Q: What does r2SCAN+rVV10 give for one adsorbed Ag atom on a (111)-oriented Pt substrate compressed by 3% along both in-plane directions (remark: not checked against measurements; the program warned about an electronic state)?
A: The activation energy for adatom hopping along the easiest direction is 0.095 eV.

Task: estimate the r2SCAN+rVV10 result for a single Ag adatom on a bare wurtzite ZnO (10-10) slab (remark: this method missed its lab check on barriers; the program warned about an electronic state).
Answer: activation energy for adatom hopping along the easiest direction 0.060 eV

Q: What does r2SCAN+rVV10 give for a single Al adatom on Cu(110) under 1.5% of biaxial compression (remark: not checked against measurements)?
A: The activation energy for adatom hopping along the easiest direction is 0.246 eV, the E_d (hopping, second easiest direction) is 1.171 eV and the E_a for exchange with a surface atom is 0.217 eV.

Q: What does RPBE give for a single W adatom on Ru(0001) with Mg in a quarter of its top layer (remark: not checked against measurements; the added element's arrangement is assumed)?
A: The activation energy for adatom hopping along the easiest direction is 2.421 eV and the E_a for exchange with a surface atom is 2.803 eV.

Task: estimate the RPBE result for a single Cr adatom on Hf(0001) (remark: the same calculation in r2SCAN+rVV10 missed its lab check on barriers; the search for paths was incomplete; the slab's magnetism may be an artefact).
Answer: activation energy for adatom hopping along the easiest direction 0.058 eV

Task: estimate the PBEsol result for an isolated Mn adatom on monolayer MoS2 under 1.5% biaxial tensile strain (remark: the same calculation in r2SCAN+rVV10 missed its lab check on barriers; functionals disagree on its spin).
Answer: activation energy for adatom hopping along the easiest direction 0.708 eV

Q: What does RPBE give for an adsorbed W monomer on Al(111) with a quarter monolayer of W alloyed into the top layer (remark: not checked against measurements; the adatom is partly embedded, or the surface buckles under it; the added element's arrangement is assumed)?
A: The activation energy for adatom hopping along the easiest direction is 2.152 eV and the E_a for exchange with a surface atom is 0.516 eV.

Task: estimate the PBEsol result for a Sn monomer on Rh(110) (remark: the same calculation in r2SCAN+rVV10 missed its lab check on barriers).
Answer: activation energy for adatom hopping along the easiest direction 0.447 eV, E_d (hopping, second easiest direction) 1.352 eV and E_a for exchange with a surface atom 0.943 eV

Task: estimate the RPBE result for a single Pd adatom on Zn(0001) (remark: the same calculation in r2SCAN+rVV10 missed its lab check on barriers).
Answer: activation energy for adatom hopping along the easiest direction 0.017 eV

Task: estimate the r2SCAN+rVV10 result for a single Ir adatom on Si(111), with one F on each top Si atom (remark: this method missed its lab check on barriers; it lies within the top layers, so is no ordinary adatom; the saddle lies beneath the surface; may depend on the cell and k-mesh; an idealized termination).
Answer: activation energy for adatom hopping along the easiest direction 0.538 eV

Task: estimate the r2SCAN+rVV10 result for a single Na atom adsorbed on bare Ge(100) in the p(2×2) asymmetric-dimer reconstruction (remark: this method missed its lab check on barriers; it lies within the top layers, so is no ordinary adatom; may depend on the cell and k-mesh).
Answer: activation energy for adatom hopping along the easiest direction 0.044 eV and E_d (hopping, second easiest direction) 0.234 eV

Q: What does PBEsol give for a Nb monomer on Mo(211) (remark: the same calculation in r2SCAN+rVV10 missed its lab check on barriers)?
A: The activation energy for adatom hopping along the easiest direction is 0.515 eV, the E_d (hopping, second easiest direction) is 2.513 eV and the E_a for exchange with a surface atom is 1.248 eV.

Q: What does PBEsol give for one adsorbed Pt atom on a (111)-oriented Au substrate compressed by 3% along both in-plane directions (remark: not checked against measurements)?
A: The activation energy for adatom hopping along the easiest direction is 0.087 eV.

Q: What does r2SCAN+rVV10 give for a Cu monomer on Ag(110) (remark: this method missed its lab check on barriers)?
A: The activation energy for adatom hopping along the easiest direction is 0.273 eV, the E_d (hopping, second easiest direction) is 1.256 eV and the E_a for exchange with a surface atom is 0.287 eV.

Task: estimate the PBEsol result for an Au monomer on Zr(0001) (remark: the same calculation in r2SCAN+rVV10 missed its lab check on barriers).
Answer: activation energy for adatom hopping along the easiest direction 0.124 eV

Task: estimate the rev-vdW-DF2 result for a Zn monomer on bare MgO(100) (remark: the same calculation in r2SCAN+rVV10 missed its lab check on barriers).
Answer: activation energy for adatom hopping along the easiest direction 0.007 eV

Q: What does rev-vdW-DF2 give for a single In adatom on monolayer WSe2 (remark: the same calculation in r2SCAN+rVV10 missed its lab check on barriers)?
A: The activation energy for adatom hopping along the easiest direction is 0.086 eV.

Task: estimate the RPBE result for one zirconium atom adsorbed on the bare (001) face of β-phase Mo2N (remark: the same calculation in r2SCAN+rVV10 missed its lab check on barriers).
Answer: activation energy for adatom hopping along the easiest direction 0.646 eV

Q: What does r2SCAN+rVV10 give for a single B adatom on monolayer 1T-HfS2 (remark: this method missed its lab check on barriers; may depend on the cell and k-mesh)?
A: The activation energy for adatom hopping along the easiest direction is 0.433 eV.

Q: What does PBEsol give for a lone gold adatom on the bare (-111) facet of monoclinic-phase HfO2 (remark: the same calculation in r2SCAN+rVV10 missed its lab check on barriers)?
A: The activation energy for adatom hopping along the easiest direction is 0.341 eV and the E_d (hopping, second easiest direction) is 0.423 eV.

Q: What does r2SCAN+rVV10 give for a Ge monomer on Ta(110) (remark: this method missed its lab check on barriers)?
A: The activation energy for adatom hopping along the easiest direction is 0.664 eV.

Q: What does RPBE give for an individual Re adatom on the bare Ta-terminated (0001) face of θ-phase TaN (remark: the same calculation in r2SCAN+rVV10 missed its lab check on barriers)?
A: The activation energy for adatom hopping along the easiest direction is 0.352 eV.